We ran DFT-r2SCAN on Sc6NiCu5 (space group Cmmm, #65) and found that its volume is 16.7 Å³ per atom.
When ScTiCu4Sn2 (space group P4/mmm, #123) is calculated with DFT-r2SCAN, the volume is 15.6 Å³ per atom.
We ran DFT-r2SCAN on PbHgO3 (space group R-3, #148) and found that its volume is 14.5 Å³ per atom.
We ran DFT-r2SCAN on Ca3ScIn12 (space group P4/mmm, #123) and found that its volume is 24.8 Å³ per atom.